## amorphous InGaZnO4 (cooled at 270 K/ps), In atom (with a share of the trapped electrons; neighbours O at 2.07, 2.19, 2.19, 2.23 and 2.41 Å; nearest metal In at 2.84 Å; 3.82 Å from the defect) at an O vacancy holding one H (charge -1; as H on metal; the missing O was bonded to 2 In and 1 Zn; nearest metals In at 1.9 Å, In at 2.0 Å, In at 2.6 Å, Ga at 3.2 Å and Ga at 3.3 Å)
HSE06 ΔSCF on r2SCAN geometries results
remark: not checked against measurements; a learned potential made the glass; metals trap two of the electrons, and in HSE06 such forms are almost never as stable as charge +1; includes a lasting rearrangement of the glass; without the cell's charged background, about 0.2 eV higher per unit of positive charge
core-level In 3d binding-energy shift (relative to its element's mean in the defect-free film): -0.60 eV